First-principles data

Formula & Symmetry & Case & Method & Remark & Nearest-neighbour P–Al distance, charge state +3 [Å] \\
\hline
Al4Sb3As & P-43m & interstitial P, an ordered alloy & HSE06 hybrid DFT & the guest may have taken a host atom's site & 2.44 \\